Crystal  Case  Theory  Remark  Result
alpha-Al2O3  yttrium on the aluminum site complexed with a vacancy on the oxygen sublattice, N↑ − N↓ equivalent to 0 μB at q = +2 and 1 μB at q = +1, higher-lying local minimum at q = +1  r2SCAN meta-GGA  this method missed its lab check  (1+/2+) CTL above the VBM 2.92 eV; (1+/2+) CTL below the CBM 4.23 eV
B-Nb2O5  boron on the oxygen site, 8f site, 2-fold Nb coordination, ⟨d⟩ = 1.94 Å  r2SCAN meta-GGA  -  minimum B–O interatomic distance in charge state +5 1.35 Å; B off-site displacement, q = +5 1.84 Å; minimum B–O interatomic distance in charge state +4 1.37 Å; B off-site displacement, q = +4 1.85 Å